- trigonal AlGa2As3 (P3m1, no. 156), (11-20) surface, thickness t = 10.1 Å: HSE06 EA 4.1 eV
- monoclinic Ag5Li2 (C2/m, no. 12), (001) surface, thickness t = 8.6 Å: PBE E_vac − E_F 3.0 eV
- monoclinic TaV2TiO8 (Pm, no. 6): PBEsol magnetic moment per atom 0.2 μB/atom
- Li3BN2 (P42/mnm), Si substituting for B, 1 in 4: vdW-DF total spin moment per cell 1 Bohr magnetons, maximum atom-resolved spin moment 0.344 Bohr magnetons
- 211 MAX phase Nb2CAl: LDA density of states within about 0.4 eV of the Fermi energy 0.366 states/eV per atom
- MgSiAs2 (P3m1): PBEsol+D3(BJ) density of states within about 0.2 eV of the Fermi energy 0.247 states/eV per atom, Fermi velocity averaged over the Fermi surface 3.083 10⁵ m/s
- Mo4TeSeS6, ultrathin sheet: SevenNet-l3i5 (machine-learned potential) formation energy per atom -0.8 eV atom⁻¹
- hexagonal AgCuCs6O2 (P-6m2, no. 187): MACE-MPA-0 (machine-learned potential) incompressibility 7 GPa